Formula & Space group & Case & Functional & Result \\
\hline
Y$_2$Pt$_2$Sn & Immm & - & GGA-PBEsol & electronic density of states near the Fermi level (within about 0.2 eV) 0.645 states/eV per atom; polycrystalline shear modulus in the Voigt-Reuss-Hill approximation 38.08 GPa; E$_{Hill}$ 103.3 GPa; direction-averaged Drude plasma frequency 4.076 eV; orientationally averaged ρλ figure of merit 15.89 10⁻¹⁶ Ω m²; Poisson's ratio from the Hill-averaged bulk and shear moduli 0.357 \\
Zr$_3$In & Pmmm & - & HSE & electronic density of states near the Fermi level (within about 0.2 eV) 0.861 states/eV per atom; polycrystalline shear modulus in the Voigt-Reuss-Hill approximation 42.33 GPa; E$_{Hill}$ 110.7 GPa; Poisson's ratio from the Hill-averaged bulk and shear moduli 0.308; v$_L$ (polycrystal) 4.622 km s⁻¹; transverse wave speed c$_T$ in a polycrystalline solid 2.435 km s⁻¹ \\
Er$_2$AsO$_2$ & I4/mmm & - & HSE & electronic density of states near the Fermi level (within about 0.2 eV) 0.127 states/eV per atom; electron spin polarization in an energy window around E$_F$ -2.71 %; largest atomic spin magnetic moment 2.970 Bohr magnetons \\
IrCoAl$_2$ & Fm$\bar{3}$m & on the lattice of IrRhAl2 & GGA-PBEsol & electronic density of states near the Fermi level (within about 0.2 eV) 0.482 states/eV per atom; average v$_F$ 3.278 10⁵ m/s; largest atomic spin magnetic moment 0.087 Bohr magnetons; direction-averaged Drude plasma frequency 4.198 eV; orientationally averaged ρλ figure of merit 17.29 10⁻¹⁶ Ω m² \\
Al$_3$N$_2$Sb & P3m1 & - & rev-vdW-DF2 & electronic density of states near the Fermi level (within about 0.2 eV) 0.196 states/eV per atom \\
ordered ScP$_{0.25}$As$_{0.75}$ & Cmmm & -3% uniaxial strain along [010] & r²SCAN-L & electronic density of states near the Fermi level (within about 0.2 eV) 0.117 states/eV per atom \\
NiCu2Al & P4/mmm & - & DFT-LDA & electronic density of states near the Fermi level (within about 0.2 eV) 0.465 states/eV per atom; average v$_F$ 5.626 10⁵ m/s \\
MgNiCuZn & F$\bar{4}$3m & at 2.5 GPa & TM & electronic density of states near the Fermi level (within about 0.2 eV) 0.410 states/eV per atom; average v$_F$ 7.883 10⁵ m/s \\